Calculated properties

[r2SCAN+rVV10] CdB2PbO6 (space group R-3): conduction-band effective mass = 0.51 m_e
[HSE06+D3(BJ)] RbTaOI₂Br₂ (space group C2): conduction-band effective mass = 1.01 m_e
[LDA] NaScS₂ (space group P3̄m1): conduction-band effective mass = 0.92 m_e
[rMS-RPBEl] CdIn₂GeO₆ (space group R3): conduction-band effective mass = 0.16 m_e
[r2SCAN+D3(BJ)] Lu₄SiGe₃O₁₄ (space group R3̄m): conduction-band effective mass = 0.36 m_e
[LDA] GaSc₃AlN₅ (space group P1) (remark: doubtful): conduction-band effective mass = 1.36 m_e
[HSE06] Ba₂MgS₂Cl₂ (space group I4/mmm): conduction-band effective mass = 0.79 m_e
[PBEsol] KBiSSe (space group R3m): conduction-band effective mass = 0.20 m_e